LDA run on trigonal NiAuCu2In2(11-20) surface (P3m1), t_film = 4.4 Å (remark: doubtful: it includes the strain energy of another functional's geometry) finished: surface energy = 1.4 J/m²
optB88-vdW run on rhombohedral Ga2NP(11-20) surface (R3m), t_film = 5.3 Å (remark: doubtful: it includes the strain energy of another functional's geometry) finished: surface energy = 0.9 J/m²
r²SCAN run on orthorhombic CoTe2(010) surface (Pnnm), t_film = 9.3 Å (remark: doubtful: it includes the strain energy of another functional's geometry) finished: surface energy = 0.3 J/m²
PET-OMat-S (machine-learned potential) run on rhombohedral GaBSb2(11-20) surface (R3m), t_film = 4.0 Å finished: surface energy = 0.4 J/m²
vdW-DF-C09 run on monoclinic GeSi2C2Sn(010) surface (Cm), t_film = 3.4 Å (remark: doubtful: it includes the strain energy of another functional's geometry) finished: surface energy = 1.2 J/m²
PBEsol run on PtNi3Al4 (Cmmm), (100) surface, 14.6 Å film finished: surface energy = 2.3 J/m²
SevenNet-l3i5 (machine-learned potential) run on rhombohedral Al2PAs(11-20) surface (R3m), t_film = 13.8 Å finished: surface energy = 0.8 J/m²
LDA run on monoclinic CaMgO4(001) surface (P2_1/c), t_film = 10.3 Å (remark: doubtful: it includes the strain energy of another functional's geometry) finished: surface energy = 0.9 J/m²